DFT results

[B1WC] Cd₄ZnSe₃S₂ [C2, #5] (remark: doubtful: it includes the strain energy of another functional's geometry): energy of mixing from Cd4ZnS5 and Cd4ZnSe5 in the I-4 structure = 3.305 meV/atom
[PBEsol+D3(BJ)] Cd₄ZnSe₂S₃ [P1, #1] (remark: doubtful: it includes the strain energy of another functional's geometry): energy of mixing from Cd4ZnS5 and Cd4ZnSe5 in the I-4 structure = 0.999 meV/atom
[PBEsol+D3(BJ)] Cd4ZnSe4S [P1] (remark: doubtful: it includes the strain energy of another functional's geometry): energy of mixing from Cd4ZnS5 and Cd4ZnSe5 in the I-4 structure = 0.662 meV/atom